Computed values

Rb5KF7 [Cmcm] | r²SCAN | nearest neighbours (F–F): 1.98 Å | nearest neighbours (K–F): 2.47 Å | nearest neighbours (Rb–F): 2.57 Å
C₇H₈BiBr₃Te [P2₁/c] | r2SCAN+rVV10 | field gradient Vzz (Bi): -22.8 ×10²¹ V/m² | field gradient's asymmetry (Bi): 0.83 | quadrupole coupling size (Bi): 232 MHz | highest NQR line (Bi): 36.4 MHz | field gradient Vzz (Te): -42.7 ×10²¹ V/m² | field gradient's asymmetry (Te): 0.92
Ba₄As₂S [Fd-3m] | r2SCAN+rVV10 | electrons per atom (filled shells, Ba 5p): 6.0 | band centre from the valence band top (filled shells, Ba 5p): -12.81 eV | electrons per atom (filled shells, As 4s): 1.8 | band centre from the valence band top (filled shells, As 4s): -8.35 eV | electrons per atom (filled shells, As 4p): 5.0 | band centre from the valence band top (filled shells, As 4p): -0.40 eV
La₂Cu₂Si [Cmmm] | r²SCAN | permittivity at 633 nm (ε1): 1.5 | permittivity at 633 nm (ε2): 17
Y₂RuSn₂ [Ibam], 119Sn Mössbauer spectrum | r²SCAN | isomer shift against CaSnO3 or SnO2 (Sn): 1.86 mm/s | quadrupole splitting (Sn): 1.30 mm/s | field gradient Vzz (Sn): -15.4 ×10²¹ V/m² | field gradient's asymmetry (Sn): 0.36
Y₂InGe₂ [Cmmm] | r²SCAN | interband ε2 (0.5 eV): 54 | interband ε2 (0.75 eV): 37 | interband ε2 (1 eV): 32 | interband ε2 (1.25 eV): 28 | interband ε2 (1.5 eV): 27 | interband ε2 (2 eV): 25
CsLiHfSe₃ [Cmcm] | r2SCAN+rVV10 | energy above hull: 0.0 meV/atom | cohesive energy: 4.44 eV/atom | density: 5.78 g/cm³ | formation energy with spin-orbit coupling: -1.574 eV/atom
V₅W₄Pd [P4/mmm] | r²SCAN | mean Bader charge (V): 0.80 e | mean Bader charge (W): -0.73 e | mean Bader charge (Pd): -1.09 e
C₁₆H₁₇NO₅S [P-1] | r2SCAN+rVV10 | mean Bader charge (C): 0.30 e | mean Bader charge (H): 0.06 e | mean Bader charge (O): -1.20 e | mean Bader charge (N): -1.22 e | mean Bader charge (S): 1.43 e
WP₂ (tungsten diphosphide) [Cmc2₁] | r²SCAN | mean Bader charge (W): 1.02 e | mean Bader charge (P): -0.51 e
Y₈Mg [Fmmm] | r²SCAN | magnetisation: 0.00 T | spin polarisation at Fermi level: 25 %
cubic sodium magnesium fluoride | r²SCAN | nearest neighbours (Mg–F): 1.94 Å | nearest neighbours (Na–F): 2.75 Å